Crystal  Symmetry  Case  Method  Remark  Result
barium metatantalate (BaTa₂O₆)  C2/m  300 K  r²SCAN  -  median speed of heat-carrying phonons along the highest-κ direction 2.1 km/s; median τ of heat-carrying phonons along the κ_max direction 4.6 ps
potassium hexafluorohafnate (K₂HfF₆)  C2/c  p-type carriers  r²SCAN with spin–orbit coupling  The holes are so heavy that they may hop rather than move in bands, which the calculation assumes  maximum power factor divided by relaxation time at room temperature 7.9 ×10¹⁰ W/(m K² s); maximum power factor divided by relaxation time at 600 K 5.8 ×10¹⁰ W/(m K² s); maximum power factor divided by relaxation time at 900 K 4.5 ×10¹⁰ W/(m K² s)
Sc4TiN4  I4/m  -  r²SCAN  -  highest phonon frequency ω_max 613 cm-1; arithmetic mean of the phonon frequencies 361 cm-1; Debye characteristic temperature from the first moment of the phonon spectrum 693 K; maximum phonon gap 11 cm-1; energy of zero-point lattice vibrations 67.2 meV/atom; constant-volume specific heat capacity at 298 K 0.610 J g⁻¹ K⁻¹
strontium holmium niobium oxide Sr₂HoNbO₆  P2₁/c  300 K  r²SCAN  -  frequency at which the normalised accumulated lattice thermal conductivity reaches 50% 60 cm-1; frequency at which the normalised accumulated lattice thermal conductivity reaches 90% 178 cm-1